[r2SCAN+SOC] Rh5Pt7 (C2/m), Ir substituting for Pt (next to 6 Pt and 6 Rh), 1 in 21: N(E) within ~0.4 eV of E_F = 1.454 states/eV per atom
[HISS] Zn2SiF8 (C2/m, monoclinic), (001) facet, slab thickness = 8.5 Å: electron affinity (EA) = 2.67 eV
[DFT (r2SCAN)] ordered Hf0.25Ti0.75Ge (Pmmm, orthorhombic), neutral V_Ti (next to 8 Ge and 4 Ti), calculated in a cell of 32 atoms: average outward breathing displacement of the defect's nearest neighbours = -0.068 angstrom, largest displacement of a host atom = 0.183 angstrom
[DFT (PBEsol)] MnPdNiAu (I-4m2), Ag substituting for Ni, 1 in 8 (remark: doubtful): net magnetic moment of the simulation cell (spin only) = 0.622 μB